Calculated properties

Ni2Al3 (space group P-3m1), Pt diffusing by the vacancy mechanism, substitutional on the Al site, paired with an Al vacancy, chemical potentials limited by the elemental phases or spontaneous vacancy formation, competing compounds neglected; PBEsol on r2SCAN geometries (remark: the same calculation in r2SCAN missed its lab check; an upper bound; diffusion in real samples may be far faster); activation energy of diffusion with equilibrium vacancies, Ni-rich: 3.02 eV; activation energy of diffusion with equilibrium vacancies, Al-rich: 4.05 eV
Ti2AlC (space group P63/mmc), Zr migration by the vacancy mechanism, on Al's site, paired with a vacancy of Al; PBEsol on r2SCAN geometries (remark: the same calculation in r2SCAN missed its lab check; an upper bound; diffusion in real samples may be far faster); diffusion activation energy at the equilibrium vacancy concentration, bulk Al reference: 3.88 eV